{"compound": "a 2-atom Nb cluster on bare ZrN(100)", "system": "lowest flat-lying form", "method": "r2SCAN+rVV10", "shortest Nb-Nb distance within the cluster [Å]": 2.32, "shortest distance to a surface N atom [Å]": 2.09, "net Bader charge on the cluster [e]": -0.16, "net Hirshfeld spin moment on the cluster [μB]": 0.4, "adhesion energy against the free cluster frozen in this shape (positive if bound) [eV]": 6.58}
{"compound": "Nb_6 cluster supported on a WS2 monolayer", "system": "lowest flat-lying form", "method": "r2SCAN+rVV10", "shortest Nb-Nb distance within the cluster [Å]": 2.23, "shortest distance to a surface S atom [Å]": 2.43, "net Bader charge on the cluster [e]": 1.92, "net Hirshfeld spin moment on the cluster [μB]": 0.1, "adhesion energy against the free cluster frozen in this shape (positive if bound) [eV]": 5.29}